First-principles data

## MgZnO2 (Cm)
PBEsol results
formation energy: -2.05 eV/atom

## Heusler-type Mn3Si
r2SCAN results
remark: doubtful: the run may have ended in a false, metastable or unconverged electronic or spin state
largest spin moment on one atom: 1.652 μB
measured: ordered moment = 0.19 μB (D0_3, for Mn, 4.2 K, B/D sites)

## Ba3RaPd2O6 (C2, monoclinic)
r2SCAN results
highest zone-centre vibration of the computed cell: 617.0 cm⁻¹

## Hg3Bi2I2 (P-1, triclinic)
r2SCAN+D3(BJ) results
density of states within about 0.2 eV of the Fermi level: 0.053 states/eV per atom

## NaAuSe2 (C2/m, monoclinic)
HSE06 results
density of states within about 0.2 eV of the Fermi level: 0.090 states/eV per atom

## CsKZrF6 (P312, trigonal), -1.5% (10-10) biaxial strain
r2SCAN results
calculated band gap: 7.67 eV

## Ca3Cd2P4 (C2/m)
PBEsol results
lowest optical phonon at the zone centre (negative if imaginary): 79.95 cm⁻¹

## NaAlPoTe (Ima2, orthorhombic)
vdW-DF-C09 results
calculated band gap: 1.00 eV

## AuGa (I4_1/amd, tetragonal)
WC results
formation energy: -0.10 eV/atom

## Ni2AlSi2 (P-3m1, trigonal)
LDA results
density of states within about 0.2 eV of the Fermi level: 0.283 states/eV per atom

## CsSnTeS2 (P1, triclinic)
ωB97X results
calculated smallest direct gap: 6.420 eV

## BeHgZn2S4 (R3m)
PET-OMAD-S+D3(BJ) (machine-learned potential) results
elastic constant C44: 25.66 GPa
Poisson's ratio (Hill average): 0.334
longitudinal speed of sound in a polycrystal: 4.734 km/s
transverse speed of sound in a polycrystal: 2.364 km/s
elastic Debye temperature: 297.7 K

## In3GaSe2S2 (Cm), at 1.5 GPa
HSE06+D3(BJ) results
volume: 22.1 Å³/atom

## TiGaB (P-6m2, hexagonal)
r2SCAN results
bulk modulus: 165 GPa

## Ca2CdTe2S (Immm, orthorhombic), in the Ca2MgTe2S lattice
r2SCAN results
lowest optical phonon at the zone centre (negative if imaginary): -76.63 cm⁻¹
mean electronic relative permittivity: 6.745
long-wavelength refractive index (mean over directions): 2.597

## Li2MgCdN2 (R3m)
r2SCAN results
mean lattice thermal conductivity at 300 K: 4.443 W/(m K)
lattice thermal conductivity across the c axis at 300 K: 4.272 W/(m K)
lattice thermal conductivity along the c axis at 300 K: 4.785 W/(m K)
mean lattice thermal conductivity at 300 K with a single isotope of each element: 4.571 W/(m K)

## V2C (P-31m)
rSCAN results
density of states within about 0.2 eV of the Fermi level: 0.486 states/eV per atom

## Ti6Mo2CuNi3 (I4mm, tetragonal)
EAM (force field) results
volume: 15.1 Å³/atom

## YMgAl (P-62m)
HSE06 results
density of states within about 0.2 eV of the Fermi level: 0.397 states/eV per atom

## Rb2Sb2STe3 (P1, triclinic)
r2SCAN results
highest zone-centre vibration of the computed cell: 338.7 cm⁻¹

## TaMoCo2 (Pmmm, orthorhombic)
r2SCAN results
formation energy: 0.10 eV/atom

## ThOHCl (R-3m, rhombohedral)
rVV10 results
bulk modulus: 51 GPa

## HfTiN2O (I4mm, tetragonal)
HISS+SOC results
calculated band gap: 2.79 eV

## BaSnF6 (Fm-3m), +1.6% biaxial strain in the (001) plane
HSE06 results
calculated band gap: 8.01 eV